| Compound | Space group | Method | Remark | Magnetic moment [μB/atom] |
|---|---|---|---|---|
| Hf2TcRu | Fm-3m | r²SCAN | - | 0.00 |
| YBO3 | Pnma | PBE | - | 0.00 |
| Rb2MoTeF5 | P1 | r²SCAN+U | - | 0.00 |
| kesterite Na2ZnSnS4 | - | HSEsol | - | 0.00 |
| ScMoB4 | Cmcm | r²SCAN | - | 0.00 |
| K3Fe2Te4F | Imm2 | r²SCAN+rVV10 | - | 0.00 |
| V2SI2 | I4mm | r²SCAN+rVV10 | - | 0.00 |
| KFeO3 | P4mm | r²SCAN | - | 0.63 |
| pyrochlore Y2Ti2O7 | Fd-3m | r²SCAN | - | 0.00 |
| NaClF2 | P3_121 | r²SCAN | - | 0.00 |
| K2LiRh | Fm-3m | r²SCAN | the magnetic order is undecided | 0.01 |
| RbTl(SO4)2 | R32 | r²SCAN | - | 0.00 |
| Y2MgO2Br4 | P2_1/m | r²SCAN | - | 0.00 |
| Rb2KInH6 | Fm-3m | r²SCAN | - | 0.00 |
| Cs4SrSb2 | R-3m | PBE | - | 0.00 |
| FeCo2NiAl2 | P-3m1 | r²SCAN | - | 1.00 |
| LiHfPdTl | F-43m | r²SCAN+rVV10 | - | 0.00 |
| Y2Mo3O12 | R32 | PBE | - | 0.00 |
| HgCrF6 | R-3 | r²SCAN+rVV10 | - | 0.00 |
| KSrSb | P63/mmc | optB86b-vdW | - | 0.00 |
| Cs3Ac2Cl9 | P321 | PBE | - | 0.00 |
| KLi2Sb | R-3m | r²SCANh | - | 0.00 |
| NaBe2F5 | Cc | r²SCAN | - | 0.00 |
| Cu3CrF12 | P2_1/c | r²SCAN+U | - | 0.00 |
| LaZrN2Cl | P3m1 | r²SCANh | - | 0.00 |
| Mn2(SO3)(OH)2 | Pnma | r²SCAN+U | - | 0.00 |
| SrZn2As2 | P6_3/mmc | r²SCAN | - | 0.00 |
| Tl2HgF4 | P4/mmm | r²SCAN | - | 0.00 |
| TlCuZnS2 | I-4m2 | r²SCAN | - | 0.00 |
| UTa4C5 | R-3m | r²SCAN | the magnetic order is undecided | 0.00 |
| La5Sn3Br | P63/mcm | PBE | - | 0.18 |
| Sr2CuPtO6 | I4/m | r²SCAN | - | 0.30 |